First-principles data

Compound  System  Functional  Remark  Result
gas-phase reaction Ga(SH)3 → Ga(SH)2 + SH  -  a collision-limit estimate on r2SCAN-D4//PBE0-D3(BJ)  not checked against measurements  upper limit of log10 k∞ (k∞ in s⁻¹) at 200 °C -18.1; upper limit of log10 k∞ (k∞ in s⁻¹) at 300 °C -11.8; upper limit of log10 k∞ (k∞ in s⁻¹) at 400 °C -7.4
polar o-Hf0.5Zr0.5O2 with 12.5% of the cations replaced by Sb and 3.12% of the O sites left vacant as compensation  stress-free, one quasi-random Hf14Zr14Sb4O62 cell, single domain, axis 1 the long one and 3 along the polarization as counted from fluorite  PBEsol  not checked against measurements; uncertain, as one strain is very soft  piezoelectric coefficient d31 -5.5 pm/V; piezoelectric coefficient d32 -3.0 pm/V; piezoelectric coefficient d15 -12.8 pm/V; piezoelectric coefficient d24 9.2 pm/V